compound; symmetry; case; theory; remark; result
GaAs(100)-(2×2), ending in As dimers with one H each; -; etch step *Ga + *AsH + HF(g) + HF(g) → *Ga-F + *AsH-H + HF(g) (HF splitting its H-F bond over Ga and AsH, with a second HF as the proton's relay), 1.28 nm² cell; RPBE//r2SCAN+rVV10; not checked against measurements; "activation barrier (from the adsorbed state) 1.15 eV; transition-state energy (relative to the separated reactants) 0.83 eV; reverse barrier (from the adsorbed products) 1.08 eV"
fluorine at a Σ7 (0001) twist boundary in hexagonal close-packed ruthenium; -; substituting for Ru, 0.75 solute atoms per nm²; PBEsol + Landauer transport; "the same calculation in r2SCAN missed its lab check on pure metals' clean boundaries; may not be converged"; "specific resistance added to the clean boundary's -0.003 fΩ m²; specific resistance 0.622 fΩ m²; mean electron reflection probability 51.0 %; Landauer conductance per area 0.8208 ×10¹⁵ S/m²"
clean monoclinic ZrO2(001); -; ordered monolayer of the amine C18H39N (R-NH2 → RNH2*, R = octadecyl); r2SCAN+rVV10 on rev-vdW-DF2 geometries; "this kind of calculation missed its lab check; at one density or more, includes a rearrangement of the surface"; packing density with the lowest energy per molecule (out of 2.48 and 3.73) 3.73 molecules/nm²
HfO2; Pca21; N on O's site next to N on O's site, charge +4, at a 4-fold site of O, C1 symmetry, local vibrational mode: the only one, mainly a stretch of N-N; RPBE at r2SCAN's lattice; its lab check passed, but had no case like this; harmonic wavenumber 2098 cm-1
additional He atom in a-Ta2N; -; in one cell, at the most stable site, with nearby atoms Ta 1.98, N 2.37, Ta 2.50 Å away; r2SCAN; "a most stable site has a host atom moved to another place, and a lower one may have been missed; a learned potential made the glass"; "Bader charge of He -0.08 e; rough partial volume of He 8.4 Å³; largest displacement of a host atom (one of N) 2.46 Å"
4H-SiC; P63mc; Sc on Si's site next to Ti on Si's site, 4H polytype, charge 0, spin 1/2, on the quasi-cubic site of Si and the quasi-cubic site of Si, about C1 symmetry, nucleus: Si with 4 C at 1.87 to 1.88 Å, 1.87 Å from the atom with the most spin; r2SCAN on HSE06 geometries; -; net spin on the atom (in its Voronoi cell) -0.001 electrons
aqueous oxidation of the Si-Ge bond of Si(OH)-Ge at a corner of a ten-atom cage cut from silicon and capped with H, as on a (111) face, with Si elsewhere (a cluster model of SiGe) by H2O2; -; 3 further explicit waters, etchant at 1 mol/L, multistep oxidation; r2SCAN-D4/SMD//B3LYP-D4; "this method missed its lab check; in ωB97M-V/SMD it lies below a neighboring minimum, so is no barrier from that side"; Gibbs energy of the first transition state relative to the separated reactants (Si-O forms and H transfer, 25 °C) 56.9 kJ/mol
gaseous Zn(NCO)2; -; name: bis(isocyanato)zinc; binary-encounter-Bethe (BEB) theory on Hartree-Fock orbitals with an ωB97M-V threshold; this method missed its lab check; peak total electron-impact ionization cross section 10.5 Å²
reaction Mo((CH3)3CN)2Cl2* → Mo(CH3C(CH2)(CH3)N)((CH3)3CN)Cl2* + H* on Mo(110) precovered with 5.7 CH3 per nm²; -; 1.75 nm² cell; optB88-vdW//rev-vdW-DF2; the same calculation in rev-vdW-DF2 missed its lab check on clean surfaces' barriers; "energy of the transition state relative to the gas-phase reactant -1.81 eV; energy of the transition state less that on the clean surface, both relative to the gas 2.92 eV"
2H-molybdenum disulfide; P63/mmc, no. 194; C incorporated on the S sublattice, 2H polytype, at the measured lattice, charge -1, C3v symmetry, local vibrational mode: the highest of 2, 2-fold degenerate; RPBE; -; harmonic wavenumber 583 cm-1
β-gallium oxide; -; Si incorporated on the Ga sublattice paired with Ti incorporated on the Ga sublattice, charge +1, spin 1/2, on the Ga site with 4 O at a mean 1.84 Å and the Ga site with 6 O at a mean 2.00 Å, about Cs symmetry, nucleus: Ga with 4 O at 1.82 to 1.86 Å, 3.3 Å from the atom with the most spin, mean of 2 alike; PBEsol on HSE06 geometries; -; "quadrupole coupling eQVzz/h of ⁶⁹Ga 13.2 MHz; net spin on the atom (in its Voronoi cell) 0.003 electrons"
Ga-Zn-O in the amorphous phase (Ga:Zn at. ratio 5:1); -; "Ga atom (bonded to 4 O; 3.21 Å from the defect) at an O vacancy holding one H (charge +1; as H on metal; the missing O was bonded to 3 Ga; nearest metals Ga at 1.6 Å, Ga at 1.9 Å, Ga at 3.0 Å, Ga at 3.2 Å and Ga at 3.6 Å)"; HSE06 on r2SCAN geometries; "such values missed their lab check; a learned potential made the glass; includes a lasting rearrangement of the glass"; quadrupole coupling C_Q of ⁷¹Ga 13.1 MHz